Formula & Symmetry & Method & Remark & Result & measured \\
\hline
HfVW$_2$ & F$\bar{4}$3m, #216 & DFT (r2SCAN) & - & density 15.16 g/cm³; mean distance to the nearest neighbour 2.769 Å; lattice constant a 6.396 Å; mean distance from the Hf site to its 8 nearest neighbours 2.769 Å & - \\
Cs$_2$NaAlBr$_5$F & I4mm, #107 & DFT (r2SCAN) & - & density 4.067 g/cm³; mean distance to the nearest neighbour 2.591 Å; lattice constant a 7.840 Å; lattice constant c 9.754 Å; mean distance from F to its nearest neighbour 1.745 Å; mean distance from Br to its nearest neighbour 2.552 Å & - \\
Ti$_4$SiC$_3$ & Pm$\bar{3}$m, #221 & DFT (r2SCAN) & - & density 4.546 g/cm³; mean distance to the nearest neighbour 2.268 Å; lattice constant a 4.537 Å; mean distance from C to its 6 nearest neighbours 2.268 Å; mean distance from Si to its 6 nearest neighbours 2.268 Å & Ti4SiC3 (P63/mmc): density 4.59 g/cm³ (theoretical density from lattice parameters) \\
InCoCu$_2$Sn$_8$ & I4/mmm, #139 & DFT (r2SCAN) & - & density 7.389 g/cm³; mean distance to the nearest neighbour 2.755 Å; lattice constant a 6.652 Å; lattice constant c 12.70 Å; mean distance from the Co site to its 8 nearest neighbours 2.712 Å & - \\
CsIrSe$_2$ & R$\bar{3}$m, #166 & DFT (r2SCAN) & - & density 7.861 g/cm³; mean distance to the nearest neighbour 2.784 Å; lattice constant a 3.927 Å; lattice constant c 22.92 Å; mean distance from the Se site to its 3 nearest neighbours 2.547 Å & - \\
ordered K$_{0.5}$Rb$_{0.5}$O & Imm2, #44 & hybrid DFT (HSE06) & - & density 3.080 g/cm³; mean distance to the nearest neighbour 2.121 Å; lattice constant a 4.128 Å; lattice constant b 5.875 Å; lattice constant c 6.961 Å; mean distance from the K site to its 6 nearest neighbours 2.769 Å & - \\
LiSr$_2$AgAs$_2$ & P$\bar{6}$m2, #187 & DFT (r2SCAN) & - & density 4.991 g/cm³; mean distance to the nearest neighbour 2.845 Å; lattice constant a 4.516 Å; lattice constant c 8.287 Å; mean distance from the As site to its 3 nearest neighbours 2.607 Å & - \\
Ni$_3$In$_2$Ge & P6/mmm, #191 & DFT (r2SCAN) & - & density 8.251 g/cm³; mean distance to the nearest neighbour 2.548 Å; lattice constant a 4.984 Å; lattice constant c 4.475 Å; mean distance from the Ge site to its 6 nearest neighbours 2.492 Å & - \\
cubic perovskite BaNbO$_3$ & - & DFT (r2SCAN) & - & density 6.707 g/cm³; mean distance to the nearest neighbour 2.219 Å; lattice constant a 4.099 Å; mean distance from the Ba site to its 12 nearest neighbours 2.899 Å & a = 4.085 Å (perovskite, first of two samples, powder diffraction) \\
Hf$_2$NbCN$_2$ & Imm2, #44 & DFT-PBEsol & - & density 11.93 g/cm³; mean distance to the nearest neighbour 2.222 Å; lattice constant a 3.180 Å; lattice constant b 4.491 Å; lattice constant c 9.552 Å; mean distance from the Nb site to its 6 nearest neighbours 2.255 Å & - \\
CuAlW$_2$O$_8$ & C2/c, #15 & hybrid DFT (HSE06) & - & density 7.672 g/cm³; mean distance to the nearest neighbour 1.852 Å; lattice constant a 9.152 Å; lattice constant b 11.35 Å; lattice constant c 4.884 Å; β of the conventional cell 90.52 ° & - \\
AlGaS$_2$Te & Cc, #9 & DFT (r2SCAN) & - & density 3.696 g/cm³; lattice constant a 10.07 Å; lattice constant b 10.08 Å; lattice constant c 7.156 Å; β of the conventional cell 134.5 °; mean distance from Ga to its 4 nearest neighbours 2.392 Å & - \\
Cu$_2$GaScS$_4$ & I$\bar{4}$2m, #121 & DFT (r2SCAN) & - & density 3.904 g/cm³; mean distance to the nearest neighbour 2.314 Å; lattice constant a 5.493 Å; lattice constant c 10.43 Å; mean distance from the Sc site to its 4 nearest neighbours 2.465 Å & - \\
Li$_4$SrSb$_2$ & R$\bar{3}$m, #166 & DFT (r2SCAN) & - & density 3.660 g/cm³; mean distance to the nearest neighbour 2.866 Å; lattice constant a 4.712 Å; lattice constant c 25.41 Å; mean distance from the Sb site to its 7 nearest neighbours 2.865 Å & - \\
Li2PbBr4 & C2/m & DFT (r2SCAN) & - & density 4.205 g/cm³; mean distance to the nearest neighbour 2.591 Å; lattice constant a 13.92 Å; lattice constant b 4.442 Å; lattice constant c 7.112 Å; β of the conventional cell 103.9 ° & - \\
BeGePAs & I212121 & DFT (r2SCAN) & - & density 4.188 g/cm³; mean distance to the nearest neighbour 2.241 Å; lattice constant a 5.283 Å; lattice constant b 5.297 Å; lattice constant c 10.63 Å; mean distance from the Ge site to its 4 nearest neighbours 2.380 Å & - \\
ordered Mg$_{0.25}$Zn$_{0.75}$Se & R3m, #160 & hybrid DFT (HSE06) & - & density 4.651 g/cm³; mean distance to the nearest neighbour 2.478 Å; lattice constant a 4.071 Å; lattice constant c 40.02 Å; mean distance from the Mg site to its 4 nearest neighbours 2.543 Å & - \\
Pd$_7$Co & Fm$\bar{3}$m, #225 & DFT (r2SCAN) & - & density 11.39 g/cm³; mean distance to the nearest neighbour 2.746 Å; lattice constant a 7.768 Å; mean distance from the Co site to its 12 nearest neighbours 2.746 Å & - \\
HfNb2Ni6Ga3 & Immm & DFT-PBEsol & - & density 9.767 g/cm³; mean distance to the nearest neighbour 2.539 Å; lattice constant a 4.215 Å; lattice constant b 5.918 Å; lattice constant c 12.62 Å; mean distance from Nb to its 8 nearest neighbours 2.544 Å & - \\
InSe & F$\bar{4}$3m, #216 & r2SCAN+D3(BJ) & - & density 4.738 g/cm³; mean distance to the nearest neighbour 2.804 Å; lattice constant a 6.476 Å; shortest distance from In to another atom 2.804 Å & InSe (phase not stated): density 5.55 g/cm³ \\
SrMnCoP2 & I-4m2 & DFT-PBEsol & - & density 5.470 g/cm³; mean distance to the nearest neighbour 2.384 Å; lattice constant a 3.781 Å; lattice constant c 11.19 Å; mean distance from the Co site to its 4 nearest neighbours 2.188 Å & - \\
ordered MoPtSe$_{3.5}$Te$_{0.5}$ & P3m1, #156 & r2SCAN+rVV10 & doubtful: a missing or small moment may come from starting with too little spin, or none & density 7.887 g/cm³; mean distance to the nearest neighbour 2.549 Å; lattice constant a 3.588 Å; lattice constant c 23.84 Å; mean distance from the Mo site to its 6 nearest neighbours 2.581 Å & - \\
MgHfNiPd & Cmm2, #35 & DFT (r2SCAN) & - & density 9.341 g/cm³; mean distance to the nearest neighbour 2.706 Å; lattice constant a 4.504 Å; lattice constant b 13.55 Å; lattice constant c 6.428 Å; mean distance from Pd to its 14 nearest neighbours 2.958 Å & - \\
AlLa$_2$ & C2/c, #15 & DFT-PBEsol & - & density 6.079 g/cm³; mean distance to the nearest neighbour 3.232 Å; lattice constant a 9.933 Å; lattice constant b 5.772 Å; lattice constant c 7.381 Å; β of the conventional cell 128.1 ° & - \\